Calculations on orthorhombic Cu2NiHf3 (space group Cmmm) with r²SCAN yield a nearest neighbours (Hf–Ni) of 2.71 Å and a nearest neighbours (Hf–Cu) of 2.73 Å.
With r²SCAN, we obtain for Ti5Mn (space group P4/mmm) a nearest neighbours (Ti–Mn) of 2.55 Å and a nearest neighbours (Ti–Ti) of 2.83 Å.
With r²SCAN, we obtain for tetragonal Rh4Y3B4C3 (space group I4/mmm) a nearest neighbours (B–C) of 1.49 Å, a nearest neighbours (Rh–B) of 2.18 Å and a nearest neighbours (Y–C) of 2.40 Å.
With r²SCAN, we obtain for HfZrNb4 (space group F-43m) a nearest neighbours (Nb–Nb) of 2.77 Å, a nearest neighbours (Hf–Nb) of 3.24 Å and a nearest neighbours (Zr–Nb) of 3.24 Å.